{"compound": "monoclinic HfWNb₂Si₄", "space_group": "Pm", "method": "LAK", "electronic DOS in a window of about ±0.2 eV centered on the Fermi energy [states/eV per atom]": 0.465}
{"compound": "monoclinic GeSi₃C₄", "space_group": "Cm", "system": "biaxially strained by +1% in the (001) plane", "method": "GFN1-xTB (tight binding)", "electronic DOS in a window of about ±0.2 eV centered on the Fermi energy [states/eV per atom]": 0.166, "E_strain [meV per atom]": 2.101, "mean in-plane stress σ∥ (positive = tensile) [GPa]": 2.825}
{"compound": "shandite-type Rh₃Pb₂S₂", "system": "biaxially strained by +1% in the (0001) plane", "method": "DFT (LDA)", "electronic DOS in a window of about ±0.2 eV centered on the Fermi energy [states/eV per atom]": 0.544, "E_strain [meV per atom]": 2.789, "mean in-plane stress σ∥ (positive = tensile) [GPa]": 2.067}
{"compound": "rhombohedral Co₃Au₃Sn₂", "space_group": "R3̄m", "system": "fixed Co₃Cu₃Sn₂ cell", "method": "DFT-PBEsol", "electronic DOS in a window of about ±0.2 eV centered on the Fermi energy [states/eV per atom]": 0.904, "spin polarisation near the Fermi level [%]": -28.02, "maximum site-projected spin moment [μ_B]": 0.729}